Calculated properties

compound  space group  functional  remark  result
Pd(110) (Fm-3m)/AgAlO2(10-10) (P63/mmc)  -  r2SCAN+rVV10  -  shortest nearest-neighbor distance across the interface 2.11 Å; interface dipole potential 0.198 eV
amorphous Si0.6La0.4O1.31N0.33 on 4H-SiC  -  r2SCAN  a learned potential made the glass  ρ (insulator) 4.18 g/cc; electronic dielectric constant of the gate insulator 3.26
KLuS2(10-14) (R-3m)/CsPbBr3(010) (Pnma)  -  r2SCAN+rVV10  -  W_sep 0.611 J/m2; shortest nearest-neighbor distance across the interface 2.77 Å; interface dipole potential -0.950 eV
InF3(01-12) (R-3c)/CuGaS2(101) (I-42d)  -  r2SCAN+rVV10  -  W_sep 0.782 J/m2; shortest nearest-neighbor distance across the interface 1.90 Å; interface dipole potential -1.01 eV
TlBiS2(10-14) (R-3m)/RbAu(110) (Pm-3m)  -  r2SCAN+rVV10  -  W_sep 0.591 J/m2; shortest nearest-neighbor distance across the interface 2.92 Å; interface dipole potential 1.02 eV
Fe(111) (Im-3m)/AlB2(0001) (P6/mmm)  -  r2SCAN+rVV10  -  W_sep 3.73 J/m2; shortest nearest-neighbor distance across the interface 2.35 Å; contact potential difference Φ(Fe) − Φ(AlB2) -0.164 eV
Pd(111) (Fm-3m)/Ca2PI(10-14) (R-3m), fit 4  -  r2SCAN+rVV10  -  shortest nearest-neighbor distance across the interface 2.31 Å; interface dipole potential 2.21 eV
Pd13Au3  Amm2  r2SCAN  -  r²SCAN work of adhesion Wad with MgO(001) 0.93 J/m2
CdBr2 on PdSe2  -  r2SCAN+rVV10  -  interlayer binding energy per unit area 10.8 meV/Å²; interlayer separation 3.40 Å; interface dipole energy -0.0855 eV
tetragonal Cd2TeSe  #115  r2SCAN+rVV10  -  formation energy -0.61 eV/atom
Ge0.65625Si0.34375/Ge heterojunction, (001) orientation, at the in-plane lattice constant of Si  -  HSE06 + spin-orbit coupling  -  conduction band offset (Ge relative to Ge0.65625Si0.34375) 0.156 eV; valence band offset (Ge0.65625Si0.34375 relative to Ge) -0.369 eV; calculated bandgap of Ge0.65625Si0.34375 0.668 eV; calculated bandgap of Ge 0.455 eV
NdOBr(001) (P4/nmm) grown on ScAuSn(100) (F-43m)  -  r2SCAN+rVV10 with HSE06 band edges  4f levels left out  valence band offset (NdOBr relative to ScAuSn) -4.24 eV; conduction band offset (NdOBr relative to ScAuSn) 1.10 eV
Cmc21 Si2N2O(010) on R-3m Ba2PCl(10-14)  -  r2SCAN+rVV10 with HSE06 band edges  -  valence band offset (Si2N2O relative to Ba2PCl) -2.59 eV; conduction band offset (Si2N2O relative to Ba2PCl) 2.24 eV
Rh/HfSiO4 interface  -  r2SCAN with HSE06 band edges  a learned potential made the glass; doubtful  Schottky barrier to the valence band 3.69 eV
SnF4(001) (I4/mmm)/PbTe(100) (Fm-3m)  -  r2SCAN+rVV10  -  W_sep 0.260 J/m2; shortest nearest-neighbor distance across the interface 2.91 Å; interface dipole potential 2.04 eV
PbTe(100) (Fm-3m)/InP(110) (F-43m)  -  r2SCAN+rVV10  -  W_sep 0.416 J/m2; shortest nearest-neighbor distance across the interface 2.49 Å; interface dipole potential -0.433 eV